{"formula": "As-terminated In₀.₅Ga₀.₅As(001)/Al₂O₃ heterostructure", "case": "As atom (bonded to 1 S at 2.39 Å, 1 Ga at 2.60 Å and 1 In at 2.69 Å; bonded to the added S; 0.9 Å into the In0.5Ga0.5As from the interface) at an As dangling bond (backed by one As, one Ga and one In) with S in place of the As (charge 0; 1.3 Å into the In0.5Ga0.5As from the interface) in a stack", "xc": "HSE06", "remark": "one small model of the interface; the alloy is an ordered stand-in", "intrinsic-atomic-orbital (IAO) charge of As (ground state) [e]": 0.00}